DFT results

Within r²SCAN+rVV10, MoO2Cl2 on (2×2)-reconstructed GaAs(100) with one H per surface As dimer (adsorbed as the whole molecule, 0.78 per square nanometre) is found to have a shortest Mo-As bond length between adsorbate and surface of 2.69 Å, a largest change in molybdenum-chlorine bond length on adsorption of 0.171 Å and a largest change in molybdenum-oxygen bond length on adsorption of 0.016 Å.